First-principles data

When Ti5NbGa4 (P4/mmm) is calculated with DFT (r2SCAN), the ħω_p is 3.01 eV, the rms Fermi velocity ⟨v_F²⟩^(1/2) is 3.22 ×10⁵ m/s, the λ × ρ0 is 18.9 ×10⁻¹⁶ Ω m², the minimum plasma energy ħω_p is 0.98 eV, the highest plasma frequency ωp in any direction is 3.62 eV and the product of resistivity and electron mean free path along the most favourable axis is 13.3 ×10⁻¹⁶ Ω m².